When a shorted parallel-plate capacitor made of (0001)-oriented WZ Al₀.₆₇Sc₀.₃₃N and (111)-oriented, titanium-terminated TiN electrodes (8 cation planes thick, ordered alloy with zigzag chains of the rarer cation, rock-salt TiN strained to fit the film, abrupt single-domain model, with 1/3 N removed for each outermost cation at its top interface, polarized away from the top interface, at the interface that the polarization points toward) is calculated with r²SCAN+rVV10 (remark: not checked against measurements; the electrode is strained by up to 5.6%), the number of contacts per unit area between film Sc and electrode Ti atoms is 25.3 per nm², the minimum Sc(film)–Ti(electrode) interatomic distance d_min is 2.77 Å, the avg. contact length, film Sc to electrode Ti is 3.69 Å, the number of contacts per unit area between film Al and electrode Ti atoms is 21.7 per nm², the minimum Al(film)–Ti(electrode) interatomic distance d_min is 3.00 Å and the avg. contact length, film Al to electrode Ti is 3.02 Å.